Simulation summary

- monoclinic hafnia (space group P2_1/c), Hf-site Sn, charge +1, spin 1/2, about C1 symmetry, nucleus: O with 1 Sn at 2.16 Å and 2 Hf at 2.17 to 2.24 Å, with the most spin: r2SCAN on HSE06 geometries ¹⁷O nuclear quadrupole coupling e²Qq/h -8.71 MHz, integrated spin magnetization in the atom's Voronoi volume 0.589 electrons
- hydroxylated (101) face of α-cristobalite (SiO2) bearing 4.9 Q³ silanols per nm², etch step (*O)3TiF + HF(g) → (*O)2TiF2···*OH (HF adding across the Ti-O back bond; Ti in place of the reacting Si atom), 1.63 nm² cell: r2SCAN+rVV10 (remark: charges from the smooth valence density) QTAIM charge of the reacting Ti atom in the transition state 2.35 e, QTAIM charge of the reacting O atom in the transition state -1.45 e, QTAIM charge of the reacting F atom in the transition state -0.74 e, QTAIM charge of the reacting H atom in the transition state 0.71 e
- antiparallel bilayer HfS2 with eclipsed interfacial anions (AbC CbA stacking), under a vertical pressure of 4 GPa, sites lettered from the bottom, anions in capitals: LDA (remark: not checked against measurements) H − H(AbC AcB) 165.60 meV per unit cell, interlayer distance between facing atomic planes 2.997 angstrom
- AlClI2(a) → AlI2(a) + Cl(a) on RhAl(110)-Al/Rh: harmonic transition-state theory on rev-vdW-DF2 (remark: this method missed its lab check on barriers; a pose with a barely broken bond is lower; the saddle has no imaginary mode on a rigid slab) log10 of the forward rate coefficient in s⁻¹ at 200 °C 10.8, log10 of the forward rate coefficient in s⁻¹ at 300 °C 11.1, log10 of the forward rate coefficient in s⁻¹ at 400 °C 11.2, log10 of the reverse rate constant in s⁻¹ at 300 °C, per site at unit coverages 11.6
- gas-phase unimolecular decomposition of the RhBr(CO)3 cation to the RhBr(CO)2 cation and neutral CO: ωB97M-V//ωB97X-D3(BJ) (remark: not checked against measurements) E_diss at 0 K 1.52 eV
- Pt (space group Fm-3m), Li on Pt's site at the coherent twin boundary on (111): PBEsol on r2SCAN geometries (remark: not checked against measurements) ΔE_seg (site adjacent to the fault plane, nearest position, negative = segregation favored) 0.033 eV, E_seg at the most stable site near the fault, negative for binding -0.023 eV
- gas-phase dissociative ionization e⁻ + BMe2(NMe2) → BMe(NMe2)⁺ + CH3 + 2 e⁻: CCSD(T)//ωB97X-D3(BJ) (remark: not checked against measurements) thermodynamic threshold energy at 0 K 10.02 eV
- amorphous Si3N4 with 4.3 NH2 and 4.3 NH per nm², reaction N-H* + MoCl5 → N-MoCl4* + HCl at a full inhibitor layer of 1,2-ethanedithiol (bound by ethanedithiol + NH2* → C2H5S2* + NH3; 3.4 per nm²), less one molecule per cell,, 1.16 nm² cell: r2SCAN+rVV10 (remark: not checked against measurements; its edge-sharing tetrahedra may be unusually reactive; one patch of a glass that a learned potential made; the reference layer relaxed to a lower form; the slab has a lower form) reaction energy from the separated reactants to the adsorbed products -0.39 eV
- first transition state in the aqueous cleavage of the Si-O bond of Si(CH3)2(OSi(CH3)3)-OSi(CH3)3 by OH⁻, 3 further explicit waters, etchant at 1 mol/L, associative path; at this point: Si-O forms: ωB97M-V/SMD//B3LYP-D4 Wiberg bond order between the central Si and the leaving O 0.61, IAO charge on the central Si atom 1.64 e, partial charge on the leaving oxygen from intrinsic atomic orbital analysis -1.02 e, forming-bond Si–O Wiberg index 0.25
- SiC adsorbed on the Al/Sc termination of Al3Sc(111): rev-vdW-DF2 net atoms-in-molecules (AIM) charge of the adsorbate -2.23 e, work function shift on adsorption at 1 adsorbate per 1.16 nm² 0.15 eV, highest harmonic vibrational frequency of the adsorbate 732 cm-1
- gas-phase reaction AlMe2(NC4H8) → AlMe2 + NC4H8, NC4H8: pyrrolidino: ωB97M(2)//PBE0-D3(BJ) (remark: not checked against measurements) BDE_298 399.2 kJ mol⁻¹
- InGaZnO4 (space group R3m) with 6.25% Nb substitution on the Ga sublattice (7.7×10²⁰ cm⁻³), crystal with Ga and Zn in separate layers, periodic array of neutral dopants, at the undoped r2SCAN lattice, site symmetry m, no spin-orbit coupling: LAK on r2SCAN geometries (remark: the same calculation in HSE06 missed its lab check; another form is close in energy, and other methods may prefer it) calculated carrier-induced bandgap shift at matched electron density (undoped host, uniform neutralising background) 0.010 eV, upward shift of the absorption onset energy (pristine host, same electron density, uniform neutralising background) 0.990 eV, optical mass of the pristine host at the same free-electron density with compensating jellium 0.393 m₀, unscreened plasma frequency of the undoped host with the same number of electrons in a jellium background 1.64 eV
- Ag on W's site in amorphous Ta40W35Si25, mean over sites: r2SCAN (remark: not checked against measurements; a learned potential made the glass; only 1 site gave a value; sites were chosen for an easy hop of the host's atom) binding energy to a neighboring W vacancy (positive = attractive) 0.19 eV, hopping barrier to a neighbouring vacant W site 1.90 eV, ΔQ relative to W self-diffusion (ΔEm − Eb, vacancy mechanism, Eb > 0 for attraction) -1.06 eV
- PSG with a 1:8 P:Si atomic ratio (modeled as Si32P4O74), reaction P-O + H2 → P-H + H-O of one molecule with one P-O bond, at one 1.55 Å bond picked as typical, with the attacked P bonded to 4 O, and the leaving O to 1 P and 1 Si at an angle of 145° to the bond: r2SCAN+rVV10 (remark: the glass is a bond-switching model; the highest of 2 saddles; the H passes by way of another atom; a higher saddle may lie on the way) calculated Γ-point band gap of the cell at the transition state 4.77 eV
- amorphous-phase AlF3, ligand transfer F* + Al(CH3)3 → CH3* + AlF(CH3)2, which hands CH3 to a top Al atom (originally bonded to 5 F), 1.39 nm² cell: transition-state theory on rev-vdW-DF2//r2SCAN+rVV10 (remark: r2SCAN+rVV10 missed its lab check on barriers; a higher saddle may lie on the way; one site of one small amorphous model; the products lie above the transition state) log10 of the reaction rate per free site (s⁻¹) from the gas at 1 Torr and 250 °C 3.9, log10 of the reaction rate per free site (s⁻¹) from the gas at 1 Torr and 350 °C 3.3, log10(k/s⁻¹) from the adsorbed state at 150 °C 11.8, log10(k/s⁻¹) from the adsorbed state at 250 °C 12.0, log10(k/s⁻¹) from the adsorbed state at 350 °C 12.1
- silicon carbide (SiC) (space group P6_3mc), recoiling Si atom, 4H polytype, on one of the polytype's inequivalent sites, bonded to 4 C, 192-atom cell at 0 K, kicked along [0.71 0.07 -0.78 1], 22° from pointing at a bonded neighbour, on a line that passes 0.7 Å from the C atom 1.8 Å ahead: r2SCAN molecular dynamics maximum excursion d_max of the primary knock-on atom (PKA) following a recoil of 11.9 eV 0.98 angstrom, maximum excursion d_max of the primary knock-on atom (PKA) following a recoil of 17.2 eV 1.32 angstrom, maximum excursion d_max of the primary knock-on atom (PKA) following a recoil of 20.6 eV 1.63 angstrom, maximum excursion d_max of the primary knock-on atom (PKA) following a recoil of 24.8 eV 2.14 angstrom, maximum excursion d_max of the primary knock-on atom (PKA) following a recoil of 29.7 eV 2.42 angstrom, maximum excursion d_max of the primary knock-on atom (PKA) following a recoil of 35.7 eV 2.59 angstrom
- dissociation of adsorbed SiClI2 into SiClI* and I* on Si-terminated C54 TiSi2(111): optB88-vdW//rev-vdW-DF2 (remark: the same calculation in rev-vdW-DF2 missed its lab check) activation energy from the adsorbed reactant 0.10 eV
- clean GaAs(110) surface, reaction PH3(g) → PH2* + H* (dissociative adsorption; PH2 goes to the Ga atom and H to the As atom) at two bonded surface atoms (bare Ga and bare As), 1.35 nm² cell: transition-state theory on RPBE//r2SCAN+rVV10 (remark: r2SCAN+rVV10 missed its lab check on barriers) log10 of the reaction rate per free site in s⁻¹ from the gas at 1 Torr and 400 °C -6.3, log10 of the reaction rate per free site in s⁻¹ from the gas at 1 Torr and 550 °C -4.7, log10 of the reaction rate per free site in s⁻¹ from the gas at 1 Torr and 700 °C -3.5
- O vacancy with added H near the amorphous SiO2/amorphous InGaZnO4 interface (model 2), 1.3 Å into the amorphous InGaZnO4 from interface 2: HSE06 (remark: one site in one model; a lower structure may be missing; the passivant doesn't stay bonded at the defect; its depth differs with its charge; not checked against measurements) DFT reaction energy of passivation against H2 molecules, EF at mid-gap in amorphous InGaZnO4 (negative values exothermic) -2.47 eV
- gaseous SiH2(C2H4), name: (ethylene)dihydridosilicon: ωB97X-D3(BJ) Si–H distance (center to ligand) 1.476 angstrom, Si–C distance (center to ligand) 1.843 angstrom, C2H4-Si-H angle 123 degrees, H–Si–H valence angle 114 °
- ZnO:In (P6₃mc) with [In] = 5.9×10²⁰ cm⁻³ (1.39% of Zn sites), periodic array of neutral dopants, at the undoped r2SCAN lattice, no spin-orbit coupling: TASK on r2SCAN geometries (remark: the same calculation in HSE06 missed its lab check) calculated doping-induced band gap change between the host-like band edges -0.103 eV
- third activated complex formed as HF breaks the Si–N bond of Si(NHSiH3)2(NH2)-NHSiH3 (a cluster mimicking silicon nitride) in aqueous solution, 3 further explicit waters, etchant at 1 mol/L, associative path; at this point: Si-N breaks: B3LYP-D4/C-PCM interatomic distance r(Si-N) for the bond to the departing group 2.523 angstrom, absolute value of the imaginary frequency 110 cm-1
- rutile GeO2 (space group P42/mnm), Cu on Ge's site, in its lowest form at each charge: HSE06 (remark: the supercell may bias an open shell's anisotropy; not checked against measurements) biaxial strain coefficient of the formation energy ((001) plane, tensile strain positive) in charge state -2, Fermi energy at the valence-band maximum -197 meV/%, linear coefficient of E_f(ε) for uniaxial stress in the [100] direction, ε > 0 in tension, charge state -2, εF at the VBM -54 meV/%
- the gas-phase dissociative ionization e⁻ + CrI3 → CrI2⁺ (rearranged) + I + 2 e⁻: B2GP-PLYP-D3(BJ)//ωB97X-D3(BJ) (remark: not checked against measurements; includes a large, rough spin-orbit shift; spin-contaminated) thermodynamic threshold energy at 0 K 10.69 eV